{"compound": "the gas-phase dissociative ionization e⁻ + GaMe2(O2CH) → GaMe(O2CH)⁺ + CH3 + 2 e⁻", "method": "CCSD(T)//ωB97X-D3(BJ)", "remark": "not checked against measurements", "thermodynamic threshold energy at 0 K [eV]": 10.06}